First-principles data

Formula & Symmetry & Case & Method & Remark & Result \\
\hline
GeSnS4 & I-4 & - & GGA-PBEsol & - & calculated E$_{g}$^dir 2.002 eV \\
Ag$_{2}$Cu$_{3}$InSn$_{2}$ & Pm, #6 & (100) in-plane biaxial strain of +2%, no out-of-plane cell relaxation & GGA-PBE & - & electronic density of states near the Fermi level (within about 0.2 eV) 0.368 states/eV per atom; E(ε) − E(0) 6.405 meV atom⁻¹; average in-plane stress (tensile positive) 2.780 GPa \\
WMoO6 & P4/mmm & - & PET-OMat-S (machine-learned potential) & - & G$_{Hill}$ 127.5 GPa; VRH Young's modulus 317.0 GPa; elastic stiffness constant C$_{11}$ 561.8 GPa; elastic stiffness constant C$_{12}$ 29.40 GPa; elastic stiffness constant C$_{13}$ 28.07 GPa; elastic stiffness constant C$_{33}$ 561.4 GPa \\
ordered Mg$_{0.25}$Cd$_{0.25}$Zn$_{0.5}$O & Ima2, #46 & - & SevenNet-0 (machine-learned potential) & - & G$_{Hill}$ 28.83 GPa; VRH Young's modulus 79.35 GPa; maximum zone-centre phonon frequency ω$_{max}$ of the modelled cell 561.6 cm-1; energy per atom referenced to the Pm atomic arrangement 1.961 meV atom⁻¹ \\
TiCuAl$_{4}$ & Amm2, #38 & +0.5% (001) biaxial strain & GGA-PBE & - & maximum distance from Ti to its first-shell neighbors 2.868 angstrom; lattice strain perpendicular to the (001) planes -0.424 % \\
RhCo$_{7}$ & C2/m, #12 & under uniaxial strain of +2% in the [001] direction & GGA-PBEsol & - & maximum distance from Co to its first-shell neighbors 2.546 angstrom; mean lateral strain ε$_{lat}$ -0.558 % \\
Fe$_{4}$Co$_{5}$Ni & P4/mmm, #123 & under uniaxial strain of +3% in the [100] direction & revTPSS & - & electronic density of states near the Fermi level (within about 0.2 eV) 0.733 states/eV per atom; spin polarisation near the Fermi level -59.16 %; max. atomic spin moment m$_{s}$ 2.803 Bohr magnetons \\
ordered Sr$_{0.5}$Ca$_{0.5}$SnO$_{3}$ & Pmma, #51 & Pmma ordering, 67% unlike pairs & GGA-PBEsol & doubtful: it includes the strain energy of another functional's geometry & energy per atom referenced to the Imm2 atomic arrangement 4.595 meV atom⁻¹ \\